First-principles data

compound & space group & case & theory & result \\
\hline
Ti2TaNbC3 & R3m & (11-20) surface, 7.7 Å film & DFT-r2SCAN & work function 3.42 eV \\
Al3AsB4N6 & No. 160 & Ge replacing B (site 1 of 4), with 6.25% germanium & SOGGA11 & density of states within about 0.4 eV of the Fermi level 0.068 states/eV per atom \\
HgCd2 & I4/mmm & (001) surface, 13.0 Å film & CHGNet 0.3.0 (machine-learned potential) & surface energy 0.16 J/m² \\
IPt6Te7 & No. 160 & distant pair & PET-MAD-S 1.6 (machine-learned potential) & interaction energy of the pair (negative for attraction) 0.069 eV \\
Al2O5V & No. 63 & - & r²SCAN+D3(BJ)-ATM & largest spin moment on one atom 0.844 μB \\
SnGeTe2 & Fdd2 & - & DFT-PBEsol & theoretical smallest direct gap 0.210 eV \\
Cu3ZnTe4 & P-43m & neutral Cu-on-Te antisite, 32-atom cell, from the pure elements & DFT-PBEsol & formation energy 2.23 eV \\
MnPt3Si4Sr2 & No. 21 & - & DFT-r2SCAN & density of states within about 0.4 eV of the Fermi level 0.425 states/eV per atom; spin polarisation near the Fermi level 1.66 %; largest spin moment on one atom 3.671 μB \\